At the MACE-MPA-0 (machine-learned potential) level, SrLa2 (I4/mmm) shows a shear modulus (VRH average) of 15.44 GPa, an aggregate Young's modulus Y (VRH) of 37.82 GPa, a stiffness matrix element C11 of 51.74 GPa, a stiffness matrix element C12 of -0.41 GPa, a stiffness matrix element C13 of 15.27 GPa and a stiffness matrix element C33 of 43.28 GPa.

At the DFT-PBEsol level, Si7C (Pm) shows an electronic DOS in a window of about ±0.4 eV centered on the Fermi energy of 0.119 states/eV per atom.